Computed values

When an H interstitial near where SiO2 meets the (1-100) face of GaN (3.3 Å into the amorphous SiO2 from interface 1, bonded to 1 O at charge +1, bonded to 1 Si at charge -1) is calculated with r²SCAN (remark: one site in one model; its depth differs with its charge; the same calculation in HSE06 missed its lab check), the disproportionation energy U_eff for 2 D^q → D^(q+1) + D^(q−1), q = 0 is -3.16 eV. We ran HSE06 on near-interfacial nitrogen vacancy in the Al2SiO5/GaN(0001) system (6.2 Å into the GaN from interface 2, the N face, (000-1), of GaN against Al2SiO5, at a site bonded to 4 Ga) (remark: one site in one model; this method missed its lab check) and found that its disproportionation energy U_eff for 2 D^q → D^(q+1) + D^(q−1), q = +2 is -0.15 eV, its disproportionation energy U_eff for 2 D^q → D^(q+1) + D^(q−1), q = +1 is 2.63 eV and its disproportionation energy U_eff for 2 D^q → D^(q+1) + D^(q−1), q = 0 is 0.08 eV. When an O vacancy in the interfacial region between Al2O3 and the In-terminated InP(001) substrate (5.8 Å into the amorphous Al2O3 from interface 1, the upper cation-terminated (001) face of InP against Al2O3, at a site bonded to 3 Al) is calculated with TASK (remark: one site in one model; a nearby site is lower; a lower state of another sort isn't counted; not converged with the cell's size; a lower structure may be missing; the same calculation in HSE06 missed its lab check), the disproportionation energy U_eff for 2 D^q → D^(q+1) + D^(q−1), q = +1 is -1.04 eV. We ran HISS on a Ge vacancy near the interface of SiO2 on Si0.5Ge0.5(001) strained to Si (6.4 Å into the Si0.5Ge0.5 from interface 1, at a site bonded to 2 Ge + 2 Si) (remark: one site in one model; a nearby site is lower; a lower state of another sort isn't counted; the same calculation in HSE06 missed its lab check) and found that its disproportionation energy U_eff for 2 D^q → D^(q+1) + D^(q−1), q = 0 is 0.54 eV, its disproportionation energy U_eff for 2 D^q → D^(q+1) + D^(q−1), q = -1 is 0.39 eV and its disproportionation energy U_eff for 2 D^q → D^(q+1) + D^(q−1), q = -2 is 0.43 eV. We ran HISS on near-interface Al_In in an a-Al2O3/a-In3GaZn2O8 stack (2.3 Å into the amorphous In3GaZn2O8 from interface 1, at a site bonded to 5 O) (remark: one site in one model; involves a charge at which the stack's own anions bond to each other; the same calculation in HSE06 missed its lab check) and found that its disproportionation energy U_eff for 2 D^q → D^(q+1) + D^(q−1), q = +1 is -0.41 eV. When interstitial H near the interface of Al2O3 on 4H-SiC(0001) (2.4 Å into the amorphous Al2O3 from interface 2, the C face, (000-1), of 4H-SiC against Al2O3, bonded to 1 O at charge +1, bonded to 2 Al at charge -1) is calculated with TASK (remark: one site in one model; the H stays a proton, with its electrons on the stack's own atoms; its depth differs with its charge; the same calculation in HSE06 missed its lab check), the disproportionation energy U_eff for 2 D^q → D^(q+1) + D^(q−1), q = 0 is -5.72 eV. When interstitial hydrogen near the interface between amorphous Y2O3 and the underlying amorphous SiO2 (3.7 Å into the amorphous Y2O3 from interface 1, bonded to 1 O at charge +1, bonded to 3 Y at charge -1) is calculated with HISS (remark: one site in one model; includes a wider rearrangement of the stack; the H stays a proton, with its electrons on the stack's own atoms; its depth differs with its charge; the same calculation in HSE06 missed its lab check), the disproportionation energy U_eff for 2 D^q → D^(q+1) + D^(q−1), q = 0 is -2.99 eV. We ran r²SCAN on near-interface N_O in an a-HfO2/a-In3GaZn2O8 stack (0.5 Å into the amorphous In3GaZn2O8 from interface 1, at a site bonded to 1 Ga + 1 Hf + 1 Zn) (remark: one site in one model; includes a wider rearrangement of the stack; the same calculation in HSE06 missed its lab check) and found that its disproportionation energy U_eff for 2 D^q → D^(q+1) + D^(q−1), q = 0 is 0.86 eV. When interstitial H near the HfO2/Ge(001) interface (0.2 Å into the Ge from interface 1, the upper (001) face of Ge against HfO2, bonded to 1 O at charge +1, bonded to 1 O at charge -1) is calculated with TASK (remark: one site in one model; includes a wider rearrangement of the stack; its rebonding leaves an atom further out short of a bond; the H stays a proton, with its electrons on the stack's own atoms; the same calculation in HSE06 missed its lab check), the disproportionation energy U_eff for 2 D^q → D^(q+1) + D^(q−1), q = 0 is -3.32 eV. When a near-interface As vacancy at Al2O3 on As-terminated GaAs(001) (3.6 Å into the GaAs from interface 1, the upper As-terminated (001) face of GaAs against Al2O3, at a site bonded to 4 Ga) is calculated with HISS (remark: one site in one model; includes a wider rearrangement of the stack; the defect moves or rebonds away from this site; not converged with the cell's size; the same calculation in HSE06 missed its lab check), the disproportionation energy U_eff for 2 D^q → D^(q+1) + D^(q−1), q = 0 is -0.25 eV. When a Ge dangling bond with three Ge back-bonds in the near-interface region of Ge(110) covered by GeO2 (0.7 Å into the Ge from interface 2) is calculated with TASK (remark: one site in one model; the same calculation in HSE06 failed its lab check on Si and SiC), the disproportionation energy U_eff for 2 D^q → D^(q+1) + D^(q−1), q = 0 is 0.53 eV. We ran TASK on near-interface Zn_Al in an a-Al2O3/a-InGa3Zn2O8 stack (0.2 Å into the amorphous InGa3Zn2O8 from interface 1, at a site bonded to 5 O) (remark: one site in one model; involves a charge at which the stack's own anions bond to each other; the same calculation in HSE06 missed its lab check) and found that its disproportionation energy U_eff for 2 D^q → D^(q+1) + D^(q−1), q = 0 is -0.07 eV. When O interstitial near SiO2 on polar-face 4H-SiC (5.0 Å into the amorphous SiO2 from interface 2, the C face, (000-1), of 4H-SiC against SiO2, bonded to 2 Si at charge 0, bonded to 2 Si at charge -2) is calculated with TASK (remark: one site in one model; includes a wider rearrangement of the stack; the defect moves or rebonds away from this site; not converged with the cell's size; its depth differs with its charge; the same calculation in HSE06 missed its lab check), the disproportionation energy U_eff for 2 D^q → D^(q+1) + D^(q−1), q = -1 is 0.78 eV. We ran HSE06 on interstitial H near the HfO2/Si(001) interface (0.7 Å into the amorphous HfO2 from interface 1, the upper (001) face of Si against HfO2, bonded to 1 O at charge +1, bonded to 1 Hf + 1 Si at charge -1) (remark: one site in one model; its rebonding leaves an atom further out short of a bond; its depth differs with its charge; this method missed its lab check) and found that its disproportionation energy U_eff for 2 D^q → D^(q+1) + D^(q−1), q = 0 is -2.60 eV. We ran TASK on N on O's site near the interface of amorphous Al2O3 on amorphous InGaZn4O7 (0.3 Å into the amorphous Al2O3 from interface 1, at a site bonded to 1 Al + 1 Ga + 2 Zn) (remark: one site in one model; includes a wider rearrangement of the stack; not converged with the cell's size; the same calculation in HSE06 missed its lab check) and found that its disproportionation energy U_eff for 2 D^q → D^(q+1) + D^(q−1), q = +3 is -0.41 eV, its disproportionation energy U_eff for 2 D^q → D^(q+1) + D^(q−1), q = +2 is 0.41 eV, its disproportionation energy U_eff for 2 D^q → D^(q+1) + D^(q−1), q = +1 is -0.05 eV and its disproportionation energy U_eff for 2 D^q → D^(q+1) + D^(q−1), q = 0 is 0.16 eV. We ran HISS on Si on Hf's site near the interface of monoclinic HfO2(001) on amorphous SiO2 (1.3 Å into the monoclinic HfO2 from interface 1, at a site bonded to 7 O) (remark: one site in one model; involves a charge at which the stack's own anions bond to each other; the same calculation in HSE06 missed its lab check) and found that its disproportionation energy U_eff for 2 D^q → D^(q+1) + D^(q−1), q = +1 is -0.65 eV. When interstitial O near the interface of amorphous ZrO2 on amorphous SiO2 (0.6 Å into the amorphous ZrO2 from interface 1, bonded to 2 O at charge +2, bonded to 2 Si + 1 Zr at charge -2) is calculated with HISS (remark: one site in one model; includes a wider rearrangement of the stack; the defect moves or rebonds away from this site; not converged with the cell's size; its depth differs with its charge; the same calculation in HSE06 missed its lab check), the disproportionation energy U_eff for 2 D^q → D^(q+1) + D^(q−1), q = 0 is 0.71 eV. We ran HSE06 (relaxed in HSE06) on nitrogen incorporated in place of oxygen in an amorphous Ga-Zn-O network (Ga-to-Zn ratio of 2 to 1) (at an O site originally bonded to Ga at 1.82 Å, Ga at 1.95 Å, Zn at 1.98 Å) (remark: a learned potential made the glass; not checked against measurements, and a related check on crystals missed; one site in one model) and found that its effective correlation energy U is 0.22 eV. When an O vacancy near the interface of amorphous HfO2 on one-layer WS2 (6.1 Å into the amorphous HfO2 from interface 2, at a site bonded to 3 Hf) is calculated with HISS (remark: one site in one model; a nearby site is lower; a lower state of another sort isn't counted; not converged with the cell's size; a lower structure may be missing; the same calculation in HSE06 missed its lab check), the disproportionation energy U_eff for 2 D^q → D^(q+1) + D^(q−1), q = +1 is -0.51 eV. We ran r²SCAN on O interstitial in 4:1:1 (In:Ga:Zn) amorphous In-Ga-Zn oxide (at a site where it rests at charge 0 as a peroxide ion, with O bonded to Zn at 2.08 Å, In at 2.16 Å, and O bonded to In at 2.18 Å, In at 2.31 Å, Zn at 2.36 Å) (remark: a learned potential made the glass; not checked against measurements, and a related check on crystals missed; a single hole may be bound too weakly; one site in one model) and found that its effective correlation energy U is -0.67 eV. When interstitial O near the interface of amorphous Al2O3 on monolayer MoS2 (5.5 Å into the amorphous Al2O3 from interface 1, bonded to 2 Al + 1 O at charge +1, bonded to 3 Al at charge -2) is calculated with TASK (remark: one site in one model; its depth differs with its charge; the same calculation in HSE06 missed its lab check), the disproportionation energy U_eff for 2 D^q → D^(q+1) + D^(q−1), q = 0 is 1.08 eV. When near-interfacial oxygen vacancy in the HfO2/GaN(0001) system (2.1 Å into the amorphous HfO2 from interface 2, the N face, (000-1), of GaN against HfO2, at a site bonded to 3 Hf) is calculated with TASK (remark: one site in one model; a lower structure may be missing; the same calculation in HSE06 missed its lab check), the disproportionation energy U_eff for 2 D^q → D^(q+1) + D^(q−1), q = +1 is 0.53 eV. We ran HSE06 on interstitial Si near the interface of HfO2/SiO2 on Si(001) (1.3 Å into the amorphous HfO2 from interface 2, the first interface of SiO2 with HfO2, bonded to 1 Hf + 3 O at charge +2, bonded to 3 O + 1 Si at charge 0) (remark: one site in one model; includes a wider rearrangement of the stack; its depth differs with its charge; this method missed its lab check) and found that its disproportionation energy U_eff for 2 D^q → D^(q+1) + D^(q−1), q = +1 is 0.20 eV. When near-interface Zn_Al in an a-Al2O3/a-InGaZnO4 stack (0.0 Å into the amorphous InGaZnO4 from interface 1, at a site bonded to 5 O) is calculated with TASK (remark: one site in one model; involves a charge at which the stack's own anions bond to each other; the same calculation in HSE06 missed its lab check), the disproportionation energy U_eff for 2 D^q → D^(q+1) + D^(q−1), q = 0 is -0.03 eV.